| Compound | Symmetry | Functional | Workfunction [eV] |
|---|---|---|---|
| Fe2Co4GaSi(0 0 1) slab | P4/mmm | r²SCAN | 4.15 |
| hexagonal MnPtGa(11-24) slab | P6_3/mmc | r²SCAN | 4.39 |